DFT results

Calculations on the Pt4Pd4Bi(100) surface [I4/mmm, tetragonal] (4.2 Å film) with HISS yield a work function Φ of 4.94 eV.
With PBEsol, we obtain for the Sc2CuGa3(11-20) surface [P3m1, trigonal] (4.2 Å film) a work function Φ of 4.28 eV.
With r2SCAN, we obtain for the (101) surface of TaCu5 [P4/mmm] (7.8 Å film) a work function Φ of 4.51 eV.
With r2SCAN, we obtain for the (110) surface of FeIr2Ni8 [C2/m] (3.4 Å film) (remark: doubtful) a work function Φ of 4.71 eV.
Calculations on the (11-20) surface of Sr3Ca5 [R-3m] (8.0 Å film) with PBEsol yield a work function Φ of 2.71 eV.
Calculations on the SnPtO4(010) surface [Cmmm, orthorhombic] (9.9 Å film) with r2SCAN (remark: doubtful) yield a work function Φ of 6.17 eV.
Calculations on the LaNiSiN(100) surface [P4/nmm, tetragonal] (7.6 Å film) with PBEsol yield a work function Φ of 3.00 eV.
Calculations on a (010) film of LaNi2Zn5 (about 7 Å thick (on the ordered crystal's own axes), with Cd for the outermost Zn) with SCAN+rVV10 yield a work function Φ of 3.86 eV.
Calculations on the (001) surface of Pt2Pd4In [C2/m] (12.5 Å film) with PBEsol yield a work function Φ of 5.41 eV.
Calculations on a (100) film of Ba3Al2GeSi (about 11 Å thick (on the ordered crystal's own axes), with Cd for the outermost Al) with HSE06 yield a work function Φ of 2.98 eV.
With r2SCAN+SOC, we obtain for the AuSn2(001) surface [C2/c, monoclinic] (8.6 Å film) a work function Φ of 4.53 eV.
With optB88-vdW, we obtain for the SrHfIr2Al(100) surface [I-4m2, tetragonal] (4.2 Å film) a work function Φ of 2.74 eV.
Calculations on the (100) surface of Y3Fe2B2N3 [I4/mmm] (5.1 Å film) with vdW-DF2 yield a work function Φ of 3.74 eV.
Calculations on the Ti6Bi2N(0001) surface [P-3m1, trigonal] (19.2 Å film) with vdW-DF2 yield a work function Φ of 4.21 eV.
With PBEsol, we obtain for the Fe3Pt(0001) surface [R-3m, rhombohedral] (5.2 Å film) a work function Φ of 4.63 eV.
Calculations on a (101)-oriented slab of WSi (about 11 Å thick, with Ge for the outermost Si) with HSE06 yield a work function Φ of 4.59 eV.
Calculations on a Cl-for-S substitution (site 3 of 4) in a sheet of Sn3GeS4Se4 (1 in 12) with HSE06 (remark: doubtful) yield a work function Φ of 5.25 eV.
With WC, we obtain for the CaAg2In(10-10) surface [P6_3/mmc, hexagonal] (12.3 Å film) a work function Φ of 2.90 eV.
With TM, we obtain for the YRh2Bi2(010) surface [Pmmn, orthorhombic] (7.1 Å film) a work function Φ of 3.83 eV.
With PBEsol, we obtain for the LaAuCuGa2(110) surface [P4/nmm, tetragonal] (8.7 Å film) a work function Φ of 3.92 eV.
With r2SCAN, we obtain for the Mn2VS4(001) surface [C2/m, monoclinic] (10.4 Å film) a work function Φ of 5.24 eV.
With PBEsol, we obtain for the Cr4InAlC2(11-20) surface [P-6m2, hexagonal] (7.2 Å film) a work function Φ of 4.08 eV.
With PBEsol, we obtain for the Ag5Al2(10-11) surface [R-3m, rhombohedral] (7.5 Å film) a work function Φ of 4.39 eV.
Calculations on the (100) surface of SrCu3Ge2 [C2/m] (7.1 Å film) with HSE06 yield a work function Φ of 3.73 eV.
Calculations on the V5Ru2(100) surface [C2/m, monoclinic] (9.3 Å film) with rVV10 yield a work function Φ of 4.23 eV.
Calculations on the Nb4VGa3(101) surface [I4/mcm, tetragonal] (8.9 Å film) with PBEsol yield a work function Φ of 4.15 eV.
Calculations on the ScMo5(010) surface [Cmmm, orthorhombic] (9.6 Å film) with PBEsol yield a work function Φ of 4.02 eV.
Calculations on the Ag5Zn2Ga4(100) surface [C2/m, monoclinic] (9.2 Å film) with PBEsol yield a work function Φ of 4.50 eV.
With HSEsol, we obtain for the CoPdGe2Si2(11-20) surface [R3m, rhombohedral] (7.9 Å film) a work function Φ of 5.01 eV.
Calculations on the (100) surface of SrCo2Ga2 [P4/nmm] (4.2 Å film) with PBEsol yield a work function Φ of 2.80 eV.
With PBEsol, we obtain for the Zr5In(100) surface [Cmmm, orthorhombic] (6.6 Å film) a work function Φ of 3.88 eV.
With r2SCAN, we obtain for the HfPdCuIn(110) surface [F-43m, cubic] (9.1 Å film) a work function Φ of 4.28 eV.